Simulation summary

ωB97M-V//ωB97X-D3(BJ) predicts that gaseous RhOBr2 (name: dibromooxorhodium) has an electronic energy of the quartet relative to the doublet of 0.61 eV.

r²SCAN-D4//ωB97X-D3(BJ) predicts that gaseous Ru(C2H4)(CO)⁺ (doublet, cation of: carbonyl(ethylene)ruthenium) has an electronic energy of the quartet relative to the doublet of 0.54 eV.

PBE0-D3(BJ)//ωB97X-D3(BJ) predicts that gaseous PdCp(NH2)⁺ (doublet, cation of: amido(cyclopentadienyl)palladium) has an electronic energy of the quartet relative to the doublet of 0.45 eV.

ωB97M-V//ωB97X-D3(BJ) gives gaseous TaMe3⁻ (doublet, anion of: trimethyltantalum) (remark: a ground state's spin is unsure) an electronic energy of the quartet relative to the doublet of 0.10 eV.

PBE0-D3(BJ)//ωB97X-D3(BJ) gives gaseous Mo(CO)(PMe3)⁻ (doublet, anion of: carbonyl(trimethylphosphine)molybdenum) (remark: a ground state's spin is unsure) an electronic energy of the quartet relative to the doublet of -0.01 eV.

r²SCAN-D4//ωB97X-D3(BJ) predicts that gaseous Co(CO)(NO)⁺ (doublet, cation of: carbonyl(nitrosyl)cobalt) has an electronic energy of the quartet relative to the doublet of 0.39 eV.

ωB97M-V//ωB97X-D3(BJ) gives gaseous OsS2⁻ (doublet, anion of: osmium disulfide) an electronic energy of the quartet relative to the doublet of 0.35 eV.

r²SCAN-D4//ωB97X-D3(BJ) gives gaseous Fe(CO)3(NCMe)⁻ (doublet, anion of: (acetonitrile)tricarbonyliron) an electronic energy of the quartet relative to the doublet of 0.78 eV.

PBE0-D3(BJ)//ωB97X-D3(BJ) predicts that gaseous Rh(OH)⁻ (doublet, anion of: hydroxorhodium) (remark: a ground state's spin is unsure) has an electronic energy of the quartet relative to the doublet of 0.02 eV.

r²SCAN-D4//ωB97X-D3(BJ) gives gaseous TiCp(NH2)⁻ (doublet, anion of: amido(cyclopentadienyl)titanium) (remark: a ground state's spin is unsure; more diffuse functions might bind the anion more; the ion is at best metastable) an electronic energy of the quartet relative to the doublet of -0.16 eV.

r²SCAN-D4//ωB97X-D3(BJ) predicts that gaseous Ru(dmae)2⁺ (doublet, cation of: bis(2-dimethylaminoethoxo)ruthenium) (remark: a ground state's spin is unsure) has an electronic energy of the quartet relative to the doublet of -0.01 eV.

ωB97M-V//ωB97X-D3(BJ) predicts that gaseous MoCl2(CO)2⁺ (doublet, cation of: dicarbonyldichloromolybdenum) has an electronic energy of the quartet relative to the doublet of 0.30 eV.